DFT results

dissociation of adsorbed CH₃CH₂C(C)O into adsorbed CH₃CHC(C)O and H on Ru(101̄5) / RPBE//rev-vdW-DF2 / intrinsic activation energy of the surface step, from the adsorbed reactant 0.42 eV
dissociation of adsorbed MoCl₂ into adsorbed MoCl and Cl on Mo(111) / r²SCAN+rVV10//rev-vdW-DF2 (remark: the same calculation in rev-vdW-DF2 missed its lab check) / intrinsic activation energy of the surface step, from the adsorbed reactant 0.24 eV